Simulation summary

Formula; Symmetry; System; Functional; Result
ScInGaN3; P3m1, No. 156; +2.25% uniaxial strain along [1-100]; PBE; calculated minimum direct energy gap 0.817 eV
Ruddlesden–Popper Sr2FeO3F; -; -; PBE+U; largest on-site spin moment 4.160 μ_B
SnSb2Te4; R-3m, No. 166; +1.6% biaxial strain in the (0001) plane; rev-vdW-DF2; perpendicular strain ε⊥ along the (0001) normal -1.793 %
Ba3FeN3; P63/m; -1.5% biaxial strain in the (0001) plane; PBEsol; magnetization M 0.0 μB per atom